Simulation summary

manganese diselenide (MnSe2) (P-3m1), magnetic ordering: 120° spiral by rev-vdW-DF2 => average nearest-neighbour interatomic distance 2.459 Å
V2NiRh (Cmcm), under uniaxial strain of +3% in the [100] direction, other dimensions fixed by DFT-r2SCAN => average nearest-neighbour interatomic distance 2.506 Å, shortest V–neighbor distance in the first coordination shell 2.409 Å, maximum first-shell V–neighbour separation r_max 2.681 Å
LiAg2MoO3F3 (R3), with the lattice vectors of Na2LiMoO3F3 by DFT-HSE06 => average nearest-neighbour interatomic distance 1.944 Å, average distance from the Ag site to its 6 nearest neighbors 2.400 Å
Co4Cu (I4/m), with the lattice vectors of Ir4Cu by DFT-r2SCAN => average nearest-neighbour interatomic distance 2.630 Å, average distance from the Co site to its 12 nearest neighbors 2.693 Å
Ga3AlPAs3 (Pmm2), under uniaxial strain of +3% in the [100] direction, other dimensions fixed by DFT-HSE06 => average nearest-neighbour interatomic distance 2.432 Å, shortest Ga–neighbor distance in the first coordination shell 2.393 Å, maximum first-shell Ga–neighbour separation r_max 2.486 Å
SnZrS2Se2, sheet, with the lattice vectors of SnGeS2Se2 by DFT-PBEsol => average nearest-neighbour interatomic distance 2.588 Å, thickness excluding van der Waals radii 3.366 Å, average distance from the Zr site to its 6 nearest neighbors 2.625 Å
Zr3GaN (Cmcm), under uniaxial strain of +2% in the [001] direction, other dimensions fixed by DFT-r2SCAN => average nearest-neighbour interatomic distance 2.395 Å, shortest Ga–neighbor distance in the first coordination shell 2.831 Å, maximum first-shell Ga–neighbour separation r_max 3.005 Å
NbTa5Mo6 (Immm), sheared by +3.6% between the [001] and [010] axes by DFT-r2SCAN => average nearest-neighbour interatomic distance 2.737 Å, shortest Mo–neighbor distance in the first coordination shell 2.735 Å, maximum first-shell Mo–neighbour separation r_max 2.842 Å
TiAu (Pm-3m), with the lattice vectors of WAu by DFT-PBEsol => average nearest-neighbour interatomic distance 2.770 Å, average distance from the Ti site to its 8 nearest neighbors 2.770 Å
SnPtO4 (Cmmm), +1.5% equibiaxial strain in (100), other strain components zero by DFT-r2SCAN => average nearest-neighbour interatomic distance 2.024 Å, shortest Pt–neighbor distance in the first coordination shell 2.000 Å, maximum first-shell Pt–neighbour separation r_max 2.042 Å
Cu3Ta13 (Amm2), with the lattice vectors of Cu3Mo13 by DFT-r2SCAN => average nearest-neighbour interatomic distance 2.636 Å, mean first-shell distance at the Ta site 2.821 Å
Sc2OsPd (P4/mmm), with the lattice vectors of Sc2OsNi by DFT-r2SCAN => average nearest-neighbour interatomic distance 2.737 Å, average distance from the Pd site to its 14 nearest neighbors 2.955 Å
Sb2GaPAs2 (Imm2), with the lattice vectors of In2GaPAs2 by DFT-PBEsol => average nearest-neighbour interatomic distance 2.498 Å, average distance from the Sb site to its 4 nearest neighbors 2.717 Å
Pt3Ni2CuAl6 (Cmmm), -2.25% equibiaxial strain in (001), other strain components zero by DFT-r2SCAN => average nearest-neighbour interatomic distance 2.545 Å, shortest Ni–neighbor distance in the first coordination shell 2.530 Å, maximum first-shell Ni–neighbour separation r_max 3.174 Å
HgPbMn2Te4 (C2/m), with the lattice vectors of HgPbZn2Te4 by DFT-r2SCAN => average nearest-neighbour interatomic distance 2.927 Å, average distance from the Mn site to its 6 nearest neighbors 2.877 Å
Ca2CrO4 (I4/mmm), +4.5% shear strain between [110] and [001] by DFT-r2SCAN => average nearest-neighbour interatomic distance 2.002 Å, shortest Cr–neighbor distance in the first coordination shell 1.846 Å, maximum first-shell Cr–neighbour separation r_max 1.969 Å